{"formula": "Hf(cyclo[CCHCHCHCH])Cp(NH) adsorbed on Hf/N-terminated HfN(100)", "xc": "rev-vdW-DF2", "minimum adsorbate–surface Hf–N distance [Å]": 2.20, "minimum Hf-Hf bond length between adsorbate and surface [Å]": 3.06, "minimum adsorbate–surface C–Hf distance [Å]": 2.36, "minimum adsorbate–surface N–Hf distance [Å]": 2.11, "longest hafnium-carbon bond length in the adsorbate [Å]": 2.55, "longest C-C bond length in the adsorbate [Å]": 1.46}